Simulation summary

| Crystal | Case | Method | Remark | Standard Gibbs energy change at 25 °C [kJ/mol] |
|---|---|---|---|---|
| aqueous conversion of [Cu(C6H8N3O2)(H2O)4]⁺ (octahedral, doublet, ligand bound by 1 amine N and 1 ring N, protonated at ring N) to [Cu(C6H8N3O2)(H2O)2]⁺ (square pyramidal, doublet, ligand bound by 1 amine N, 1 carboxyl O and 1 ring N, protonated at ring N) | balanced by liquid water; ligand, in any protonation state: L-histidinate | ωB97M-V/SMD//B3LYP-D4 with 12 explicit outer waters and a learned potential's vibrations | not checked against measurements; unsure by about 10 kJ/mol | 9.0 |